First-principles data

At the ωB97X-D3(BJ) level, gaseous WO2(OtBu)2⁻ (doublet, anion of: bis(tert-butoxo)dioxotungsten) shows a shortest W–O bond length (central atom to ligand) of 1.744 Å, a longest W–O distance from the central atom to a ligand of 1.976 Å, a minimum O-W-O angle of 82 ° and a θ$_{max}$(O–W–O) of 115 °.